Simulation summary

With HSE06-D3(BJ)//r2SCAN+rVV10, we obtain for the etch step (*Si)GeH(OH)2 + H2O(g) → *SiH + GeH(OH)3(g) (H2O breaking the last Ge-Si back bond) on Si(111) with one H bonded to every outermost Si atom (1.15 nm² supercell) (remark: r2SCAN+rVV10 missed its lab check on barriers) a forward activation barrier starting from the adsorbed reactant of 1.76 eV, an ETS relative to the separated reactants of 1.38 eV and a reverse barrier height referenced to the adsorbed products of 1.35 eV. Calculations on gaseous TiF3(NH3) (name: amminetrifluorotitanium) with B2GP-PLYP-D3(BJ)//ωB97X-D3(BJ) (remark: not checked against measurements; a ground state's spin is unsure) yield an adiabatic electron affinity (AEA) with the anion as a loose complex of fragments of 0.04 eV and a VDE (fragmented anion, loosely held together) of 1.34 eV.